DFT results

1. monoclinic Pt1 Se2 Te2 Zr1 (space group Pm): r2SCAN+rVV10 density of states within about 0.2 eV of the Fermi level 0.128 states/eV per atom
2. HfTiZr2Nb2N6 (space group Amm2): PET-MAD-S 1.6 (machine-learned potential) formation energy -1.68 eV per atom
3. orthorhombic As1 Ga3 Sb2 (space group Cmc2₁), (110) slab, 12.4 Å thick: r2SCAN ionization energy 4.90 eV
4. rock-salt titanium(III) nitride, (110) slab, 17.8 Å thick: PBEsol surface energy 3.01 J/m²
5. trigonal S2 Se2 Sn1 W1 (space group P3m1), neutral selenium monovacancy (next to 3 W), 24-atom supercell, referenced to the pure elements: PBE (remark: doubtful: it includes the strain energy of another functional's geometry) formation energy 3.49 eV
6. L1₀-ordered AuAg, (110) slab, 12.3 Å thick: PW91 surface energy 1.12 J/m²
7. orthorhombic Ir3 Ru1 (space group Imm2): PBEsol density 20.21 g/cm³, mean distance to the nearest neighbour 2.677 Å, lattice constant a 2.715 Å, lattice constant b 8.710 Å, lattice constant c 4.709 Å, mean distance from Ru to its 12 nearest neighbours 2.699 Å
8. monoclinic magnesium metasilicate (space group C2/m), (100) slab, 6.3 Å thick: PBE ionization energy 7.71 eV